Computed values

The reaction MoO2Cl2 → MoO2Cl* + Cl* at a full inhibitor layer of 1,3-diisopropylimidazol-2-ylidene (bound by IiPr → C9H15N2* + ½ H2; 1.7 per nm²) on bare (100) face of TiN (A = 1.78 nm² per cell) was studied in r²SCAN+rVV10 (remark: not checked against measurements; its electronic state is in doubt), where its reaction energy (from the separated reactants to the adsorbed products) equals -3.70 eV.
The reaction O-[C4H12NSi]* + Hf(OiPr)4 → O-Hf(OiPr)3* + [C4H12NSi]OiPr (Hf(OiPr)4 = tetraisopropoxohafnium) at a full inhibitor layer of bis(dimethylamino)dimethylsilane (bound by SiMe2(NMe2)2 + H* → SiC4H12N* + C2H7N; 1.7 per nm²), less one molecule per cell, on amorphous HfO2 with 6.7 OH per nm² (1.19 nm² cell) was studied in optB88-vdW//r²SCAN+rVV10 (remark: not checked against measurements; one patch of a glass that a learned potential made), where its transition-state energy (relative to the separated reactants) equals -0.54 eV, its reaction energy (from the separated reactants to the adsorbed products) equals -1.49 eV and its reaction energy (from the separated reactants to the separated products) equals -0.22 eV.
Within transition-state theory on optB88-vdW//r²SCAN+rVV10, the reaction Ru(acac)3 → C15H20O6Ru* + H* (by C-H scission; Ru(acac)3 = tris(acetylacetonato)ruthenium) at a full inhibitor layer of butanethiol (bound by BuSH → C4H9S* + ½ H2; 5.7 per nm²) on bare Ru(0001) (1.57 nm² cell, gas at 10 Pa) (remark: not checked against measurements; a surface atom is drawn up, over an unknown barrier; from a constrained structure, not a true saddle; the final products' energy is unknown; with estimated vibrations) is found to have a log10 of the net rate per site in s⁻¹, ignoring competing reactions (150 °C) of -39.7, a log10 of the net rate per site in s⁻¹, ignoring competing reactions (250 °C) of -33.4 and a log10 of the net rate per site in s⁻¹, ignoring competing reactions (350 °C) of -29.1.
Bis(cyclopentadienyl)dimethylhafnium adsorbed on a full inhibitor layer of acetylacetone (enol) (bound by Hacac → C5H7O2* + ½ H2; 2.7 per nm²), less one molecule per cell, on bare copper(111) (A = 1.48 nm² per cell) was studied in transition-state theory on optB88-vdW//r²SCAN+rVV10 (remark: not checked against measurements; with estimated vibrations), where its Arrhenius activation energy of molecular desorption (250 °C) equals 1.03 eV, its log10 of the rate constant of molecular desorption in s⁻¹ (150 °C) equals 5.5, its log10 of the rate constant of molecular desorption in s⁻¹ (250 °C) equals 7.9 and its log10 of the rate constant of molecular desorption in s⁻¹ (350 °C) equals 9.5.
The reaction O-[C5H10F3Si]* + Ru(EtCp)2 → O-Ru(EtCp)* + [C5H10F3Si]EtCp (Ru(EtCp)2 = bis(ethylcyclopentadienyl)ruthenium) at a full inhibitor layer of (dimethylamino)dimethyl(3,3,3-trifluoropropyl)silane (bound by SiMe2(C2H4CF3)(NMe2) + H* → SiC5H10F3* + C2H7N; 2.1 per nm²) on amorphous SiO2 with 4.1 OH per nm² (1.45 nm² cell) was studied in HSE06-D3(BJ)//r²SCAN+rVV10 (remark: not checked against measurements; one patch of a glass that a learned potential made; the slab has a lower form), where its reaction energy (from the separated reactants to the adsorbed products) equals 2.78 eV and its reaction energy (from the separated reactants to the separated products) equals 3.77 eV.
The reaction [C2H5O]* + HfI4 → I* + [C2H5O]HfI3 at a full inhibitor layer of ethanol (bound by EtOH → C2H5O* + ½ H2; 6.7 per nm²) on bare W(110) (1.48 nm² cell, gas at 10 Pa) was studied in transition-state theory on r²SCAN+rVV10 (remark: not checked against measurements; a lower path may exist; from a constrained structure, not a true saddle; the separated products may be too high; the top may be a constrained point on the way into the layer; with estimated vibrations), where its log10 of the net rate per site in s⁻¹, ignoring competing reactions (150 °C) equals -9.9, its log10 of the net rate per site in s⁻¹, ignoring competing reactions (250 °C) equals -8.4 and its log10 of the net rate per site in s⁻¹, ignoring competing reactions (350 °C) equals -7.4.